Computed values

compound & case & method & remark & result \\
\hline
vacuum-separated HfO$_2$ (011) slab containing 8 cation planes and constructed from the non-centrosymmetric orthorhombic structure (space group Pca2_1) & bulk P along [001], HCl surface density of 3 per 37 Å² on each of the two faces & r²SCAN+rVV10 & the same calculation in HSE06 missed its lab check; it may have no barrier to the lower form; sensitive to the arrangement of H; only metastable; the k-mesh can miss a band edge & ionisation energy (from the bulk band edge, polarization's positive face) 7.90 eV; ionisation energy (from the bulk band edge, polarization's negative face) 8.48 eV \\
freestanding ($\bar{1}$01)-oriented monoclinic ZrO$_2$ (P21/c) thin film with a thickness of 8 cation layers & 3 NH$_3$ adsorbed on each surface per 35 Å² cell & one-shot HSE06 on r²SCAN+rVV10 orbitals and geometries & this method missed its lab check; some molecules are loosely bound and turn easily; sensitive to the arrangement of H; the k-mesh can miss a band edge & ionisation energy (from the bulk band edge, face with the higher vacuum level) 5.60 eV; ionisation energy (from the bulk band edge, face with the lower vacuum level) 5.12 eV \\
a free-standing (101) film of 3 cation layers cut from tetragonal (P42/nmc) Hf0.5Zr0.5O2 & indexed on a 3.6 × 3.6 × 5.2 Å cell, Hf and Zr in alternate planes, in-plane lattice relaxed, with areas as cut, bare & r²SCAN+rVV10 & not checked against measurements; the film left that phase as it relaxed, and what it became depends on the search; the k-mesh can miss a band edge & ionisation energy (mean of both faces) 7.61 eV; electron affinity (mean of both faces) 3.21 eV; calculated band gap (counting any surface states) 4.40 eV \\